SnMoS4, sheet by RPBE → work function Φ 5.88 eV